Simulation summary

formula, space group, system, method, remark, result
barium bismuth oxide (Ba₄Bi₂O), "I4mm, no. 107", La dopant on a Ba site, a hydrogen-like model (on r2SCAN+rVV10's band mass), a hydrogen-like estimate, "defect's donor level by HSE06, below the conduction-band bottom 0.01 eV; defect's deepest level by HSE06, from the nearer band edge 0.01 eV"
Rh2O3(II)-type Al₂O₃, -, Fe dopant on an Al site, the study of a defect in HSE06 (with r2SCAN's lattice and size correction), -, "defect's donor level by HSE06, below the conduction-band bottom 6.58 eV; defect's acceptor level by HSE06, above the valence-band top 3.82 eV; defect's deepest level by HSE06, from the nearer band edge 3.67 eV"
Zr₇O₁₁N₂, "P1, no. 1", Ti dopant on a Zr site, the study of a defect in HSE06 (in r2SCAN's lattice), -, "defect's donor level by HSE06, below the conduction-band bottom 2.53 eV; defect's acceptor level by HSE06, above the valence-band top 3.17 eV; defect's deepest level by HSE06, from the nearer band edge 2.05 eV"
alpha-Mg₃N₂, -, Fe dopant on a Mg site, the study of a defect in HSE06 (with r2SCAN's lattice and size correction), -, "defect's donor level by HSE06, below the conduction-band bottom 0.88 eV; defect's deepest level by HSE06, from the nearer band edge 0.88 eV"
ordered Mg₀.₅Zn₀.₅O, "P3m1, no. 156", Cu dopant on a Zn site, the study of a defect in HSE06 (with r2SCAN's lattice and size correction), -, "defect's donor level by HSE06, below the conduction-band bottom 3.11 eV; defect's acceptor level by HSE06, above the valence-band top 3.10 eV; defect's deepest level by HSE06, from the nearer band edge 0.44 eV"
Zn3Se2S, Cc, Al on Zn's site, a hydrogen-like model (on r2SCAN's band mass), a hydrogen-like estimate, "defect's donor level by HSE06, below the conduction-band bottom 0.03 eV; defect's deepest level by HSE06, from the nearer band edge 0.03 eV"
AuSO₄, "Pbca, no. 61", Pb dopant on an Au site, the study of a defect in HSE06 (with r2SCAN+rVV10's lattice and size correction), -, "defect's donor level by HSE06, below the conduction-band bottom 2.75 eV; defect's acceptor level by HSE06, above the valence-band top 2.35 eV; defect's deepest level by HSE06, from the nearer band edge 0.90 eV"
Ruddlesden-Popper Ca₃Ti₂O₇, -, Y dopant on a Ca site, the study of a defect in HSE06 (in r2SCAN's lattice), -, "defect's donor level by HSE06, below the conduction-band bottom 0.06 eV; defect's deepest level by HSE06, from the nearer band edge 0.06 eV"
In6WO12, R-3, interstitial O, the study of a defect in HSE06 (with r2SCAN's lattice and size correction), -, "defect's donor level by HSE06, below the conduction-band bottom 2.35 eV; defect's acceptor level by HSE06, above the valence-band top 2.41 eV; defect's deepest level by HSE06, from the nearer band edge 1.41 eV"
magnesium zinc telluride (MgZn₂Te₃), "Cc, no. 9", Ga dopant on a Mg site, the study of a defect in HSE06 (with r2SCAN+rVV10's lattice and size correction), -, "defect's donor level by HSE06, below the conduction-band bottom 0.67 eV; defect's acceptor level by HSE06, above the valence-band top 1.92 eV; defect's deepest level by HSE06, from the nearer band edge 0.67 eV"
Zn₂SnGeAs₄, "I4̄, no. 82", Sb dopant on a Ge site, a hydrogen-like model (on r2SCAN's band mass), a hydrogen-like estimate, "defect's donor level by HSE06, below the conduction-band bottom 0.00 eV; defect's deepest level by HSE06, from the nearer band edge 0.00 eV"
ordered GeTe₀.₇₅Se₀.₂₅, "R3m, no. 160", Cl dopant on a Te site, a hydrogen-like model (on r2SCAN+rVV10's band mass), a hydrogen-like estimate, "defect's donor level by HSE06, below the conduction-band bottom 0.00 eV; defect's deepest level by HSE06, from the nearer band edge 0.00 eV"
Bi₂O₂Se, "I4/mmm, no. 139", F dopant on an O site, a hydrogen-like model (on r2SCAN's band mass), a hydrogen-like estimate, "defect's donor level by HSE06, below the conduction-band bottom 0.00 eV; defect's deepest level by HSE06, from the nearer band edge 0.00 eV"
Zn2GaO2N, Cmc21, interstitial F, the study of a defect in HSE06 (with r2SCAN's lattice and size correction), -, "defect's donor level by HSE06, below the conduction-band bottom 1.35 eV; defect's acceptor level by HSE06, above the valence-band top 1.28 eV; defect's deepest level by HSE06, from the nearer band edge 1.28 eV"
MgBeTe2, I-42d, Sc on Mg's site, the study of a defect in HSE06 (with r2SCAN+rVV10's lattice and size correction), -, "defect's donor level by HSE06, below the conduction-band bottom 1.05 eV; defect's deepest level by HSE06, from the nearer band edge 1.05 eV"
ordered Bi₂Te₁.₅S₁.₅, "R3m, no. 160", I dopant on a Te site, a hydrogen-like model (on r2SCAN+rVV10's band mass), a hydrogen-like estimate, "defect's donor level by HSE06, below the conduction-band bottom 0.00 eV; defect's deepest level by HSE06, from the nearer band edge 0.00 eV"
ordered Sb₂Se₂.₆₂₅S₀.₃₇₅, "P1̄, no. 2", As dopant on a S site, the study of a defect in HSE06 (with r2SCAN+rVV10's lattice and size correction), -, "defect's donor level by HSE06, below the conduction-band bottom 1.00 eV; defect's acceptor level by HSE06, above the valence-band top 0.59 eV; defect's deepest level by HSE06, from the nearer band edge 0.59 eV"
ilmenite-type ZnTiO₃, "R3̄, no. 148", Cr dopant on a Zn site, the study of a defect in HSE06 (with r2SCAN's lattice and size correction), -, "defect's donor level by HSE06, below the conduction-band bottom 0.79 eV; defect's acceptor level by HSE06, above the valence-band top 4.15 eV; defect's deepest level by HSE06, from the nearer band edge 1.02 eV"
monoclinic HfO₂, -, I dopant on a Hf site, the study of a defect in HSE06 (with r2SCAN's lattice and size correction), -, "defect's donor level by HSE06, below the conduction-band bottom 2.69 eV; defect's acceptor level by HSE06, above the valence-band top 3.03 eV; defect's deepest level by HSE06, from the nearer band edge 2.69 eV"
BiSb3Te6, R3m, Cl on Te's site, a hydrogen-like model (on r2SCAN+rVV10's band mass), a hydrogen-like estimate, "defect's donor level by HSE06, below the conduction-band bottom 0.00 eV; defect's deepest level by HSE06, from the nearer band edge 0.00 eV"
CdIn4As4Se, R3m, interstitial H, a hydrogen-like model (on r2SCAN+rVV10's band mass), a hydrogen-like estimate, "defect's donor level by HSE06, below the conduction-band bottom 0.00 eV; defect's deepest level by HSE06, from the nearer band edge 0.00 eV"
ordered ZnTe₀.₅Se₀.₅, "R3m, no. 160", Sc dopant on a Zn site, a hydrogen-like model (on r2SCAN's band mass), a hydrogen-like estimate, "defect's donor level by HSE06, below the conduction-band bottom 0.02 eV; defect's deepest level by HSE06, from the nearer band edge 0.02 eV"
Bi2O2(TeO3), Aem2, F on O's site, the study of a defect in HSE06 (with r2SCAN+rVV10's lattice and size correction), -, "defect's donor level by HSE06, below the conduction-band bottom 0.94 eV; defect's acceptor level by HSE06, above the valence-band top 2.35 eV; defect's deepest level by HSE06, from the nearer band edge 0.94 eV"
KGe₃As₃, "Pnma, no. 62", As antisite on the Ge site, the study of a defect in HSE06 (with r2SCAN's lattice and size correction), -, "defect's donor level by HSE06, below the conduction-band bottom 0.37 eV; defect's acceptor level by HSE06, above the valence-band top 1.20 eV; defect's deepest level by HSE06, from the nearer band edge 0.37 eV"